First-principles data

Compound & Symmetry & System & Method & Frequency below which heat is carried (50%) [cm-1] & Frequency below which heat is carried (90%) [cm-1] \\
\hline
BPS$_{4}$ & #23 & temp. 300 K & r2SCAN+rVV10 & 128 & 265 \\